Computed values

r2SCAN+rVV10 gives the chromium tin sulfide CrSnS2 (Cm) a formation enthalpy of -0.73 eV/atom.
r2SCAN predicts that intermetallic Rh5PdPt6 (Immm) has an elastic modulus c44 of 118 GPa, an elastic modulus c55 of 125 GPa and an elastic modulus c66 of 123 GPa.
r2SCAN+rVV10 gives the thallium strontium mercury bromide Tl2SrHgBr6 (R3) a formation enthalpy of -1.21 eV/atom.
r2SCAN+U predicts that the rubidium indium molybdenum fluoride RbIn2MoF8 (C2/m) has an electron effective mass m* of 0.97 m0.
r2SCAN gives A15 Ti3Ir a Bader volume averaged over Ti sites of 11.5 Å³ and a Bader volume averaged over Ir sites of 28.0 Å³.
r2SCAN predicts that the strontium zinc titanium oxide Sr4ZnTi3O12 (Im-3m) has a DOS at the Fermi level of 0.33 per eV per atom.
r2SCAN+rVV10 predicts that the manganese chromium selenide MnCrSe4 (P2/m) has a 3d-projected electron count per Mn site in the occupied bands of 5.3, an occupied Mn 3d band centre relative to EF of -3.31 eV, a 3d-projected electron count per Cr site in the occupied bands of 4.8, an occupied Cr 3d band centre relative to EF of -2.10 eV, a 4p-projected electron count per Se site in the occupied bands of 4.4 and an occupied Se 4p band centre relative to EF of -2.88 eV.
r2SCAN+U+rVV10 gives the chromium iridium bromide CrIrBr6 (C2) a spin splitting between the valence band edges of 0.03 eV and an energy of the other spin channel's band edge above the conduction band minimum of 0.77 eV.
r2SCAN gives intermetallic CoPt3 (P-6m2) a magnetic polarization J of 0.65 T and a degree of spin polarisation at the Fermi energy of -52 %. As measured, CoPt3 (Pm-3m) has a saturation magnetisation of 0.377 T.
r2SCAN+rVV10 gives intermetallic MgBi2 (C2/m) a formation enthalpy of -0.03 eV/atom.
r2SCAN predicts that intermetallic Mg2Al (P-62m) has an elastic modulus c11 of 94.3 GPa, an elastic modulus c12 of 34.0 GPa, an elastic modulus c13 of 34.5 GPa, an elastic modulus c33 of 68.6 GPa and an elastic modulus c44 of 20.3 GPa.
r2SCAN+rVV10 gives the silver copper bromide Ag2CuBr3 (P3m1) a volume of 26.5 A^3/atom.